Calculated properties

r2SCAN run on Mg2Y2Cu (Ibam, #72), (1 0 0) face, 12.7 Å film finished: work function = 2.85 eV